{"formula": "NaRh2O4", "sg": "No. 62", "xc": "PBEsol", "calculated bandgap [eV]": 0.00}